First-principles data

HSE03 predicts that HgZn2S2Te (P3m1) has a theoretical band gap of 0.00 eV.